DFT results

When SrPdSb3 (Pbcm) is calculated with r2SCAN+rVV10, the average Bader volume of Sr is 19.9 Å³, the average Bader volume of Pd is 19.1 Å³ and the average Bader volume of Sb is 31.2 Å³.
We ran r2SCAN+rVV10 on ordered InTe₀.₇₅Se₀.₂₅ (P2/c, no. 13) and found that its average Bader volume of In is 22.4 Å³, its average Bader volume of Te is 35.8 Å³ and its average Bader volume of Se is 30.3 Å³.